Formula  Space group  Method  Result
hexagonal Y₂Sn  P6̄2m  r2SCAN  d_NN(Y–Sn) 3.07 Å
Ca3Cu3Ga8  Immm  r2SCAN  d_NN(Cu–Ga) 2.53 Å; d_NN(Ca–Cu) 3.05 Å; d_NN(Ca–Ga) 3.06 Å
monoclinic Ti₆TaAl₃  P2₁/m  r2SCAN  d_NN(Ti–Al) 2.75 Å; d_NN(Ti–Ta) 2.77 Å; NN Ti–Ti separation 2.78 Å
orthorhombic SrZnSi₂  Pnma  r2SCAN  NN Si–Si separation 2.34 Å; d_NN(Zn–Si) 2.54 Å; d_NN(Sr–Si) 3.11 Å
monoclinic Co₈Ni₃  C2/m  r2SCAN  NN Ni–Ni separation 2.43 Å; NN Co–Co separation 2.44 Å; d_NN(Co–Ni) 2.46 Å
orthorhombic VMn₃Ir₄  Pmmm  r2SCAN  d_NN(Mn–Ir) 2.62 Å; d_NN(V–Ir) 2.62 Å
DyNiO3  Pnma  r2SCAN+U  d_NN(Ni–O) 1.93 Å; d_NN(Dy–O) 2.24 Å
tetragonal Nb₂MoRh  P4/mmm  r2SCAN  d_NN(Nb–Mo) 2.77 Å; d_NN(Nb–Rh) 2.77 Å
orthorhombic MnCuSb₂  Amm2  r2SCAN  d_NN(Mn–Cu) 2.65 Å; d_NN(Cu–Sb) 2.73 Å
ScNiRuAl  Pmmm  r2SCAN  d_NN(Ni–Al) 2.64 Å; d_NN(Sc–Ru) 2.64 Å
tetragonal CaPt₂As₂  P4/nmm  r2SCAN  d_NN(Pt–As) 2.43 Å; d_NN(Ca–Pt) 3.30 Å
monoclinic Li₄Cu₃Mn(PO₄)₄  Pm  r2SCAN+U  d_NN(P–O) 1.52 Å; d_NN(Cu–O) 1.93 Å; d_NN(Li–O) 2.06 Å; d_NN(Mn–O) 2.10 Å
orthorhombic YNi  Cmcm  r2SCAN  NN Ni–Ni separation 2.48 Å; d_NN(Y–Ni) 2.88 Å
monoclinic RbNaSnO₃  C2/c  r2SCAN  d_NN(Sn–O) 1.93 Å; d_NN(Na–O) 2.27 Å; d_NN(Rb–O) 2.90 Å
tetragonal VFe₆Co  P4/mmm  r2SCAN  d_NN(Fe–Co) 2.46 Å; NN Fe–Fe separation 2.46 Å; d_NN(V–Fe) 2.50 Å
RbY2InS4  P-6m2  r2SCAN+rVV10  d_NN(Y–S) 2.75 Å; d_NN(In–S) 3.20 Å; d_NN(Rb–S) 3.28 Å